First-principles data

| formula | symmetry | case | method | remark | result |
|---|---|---|---|---|---|
| Ba3(BO3)As | P63/mmc | As vacancy | DD-RSH-CAM | further charges may be stable | (1+/2+) thermodynamic transition level above the valence band edge 1.13 eV; (1+/2+) thermodynamic transition level below the conduction band edge 1.74 eV; (0/1+) thermodynamic transition level above the valence band edge 2.81 eV; (0/1+) thermodynamic transition level below the conduction band edge 0.06 eV |
| SnTa2O6 | C2/c | Cl on O's site, site 8f at 0.07 0.08 0.59 | HSE06 | further charges may be stable | (1-/1+) thermodynamic transition level above the valence band edge 2.59 eV; (1-/1+) thermodynamic transition level below the conduction band edge 0.44 eV |